Computed values

We ran HSE06 ΔSCF on r2SCAN geometries on a Zn atom (with a share of the trapped electrons; neighbours O at 2.02, 2.04 and 2.05 Å; nearest metal In at 2.52 Å; 3.48 Å from the defect) at interstitial H (charge -1; as a hydroxyl; nearest metals Zn at 2.6 Å, Ga at 2.7 Å, In at 2.7 Å, Zn at 2.8 Å and Ga at 2.8 Å) in am-InGaZnO4 (remark: not checked against measurements; a learned potential made the glass; metals trap two of the electrons, and in HSE06 such forms are almost never as stable as charge +1; without the cell's charged background, about 0.2 eV higher per unit of positive charge) and found that its ΔE_B(Zn 2p) with respect to the pristine-film Zn average is 0.20 eV.